PET-OMat-S (machine-learned potential) gives La2FeCuGe2 in P-6m2 a cell volume per atom of 22 Å^3/atom.
TM predicts that MgInSnAs in P4mm has a cell volume per atom of 23 Å^3/atom.
WC predicts that CoNi4Ag3 in P4mm has a DOS within ~0.2 eV of E_F of 1.050 states/eV per atom, a near-E_F spin polarization of -67.01 % and a largest atomic spin magnetic moment of 1.797 μB.
MACE-MPA-0 (machine-learned potential) predicts that IrCu3Al4 in Cmmm has a bulk modulus K of 152 GPa.
HSE06+D3(BJ) gives Zr2VS4Te2 in Cm a theoretical E_gap of 0.0 eV.
PBEsol gives CaY3Al8 in R3m an enthalpy of formation of -0.5 eV atom⁻¹.
LDA gives KHBr2 in I4/mcm (under +1.5% shear between [001] and [100]) a theoretical smallest valence-to-conduction band gap at the same k-point of 4.070 eV.
HSE06 gives LiZrCoSi in P-43m a largest atomic spin magnetic moment of 1.593 μB.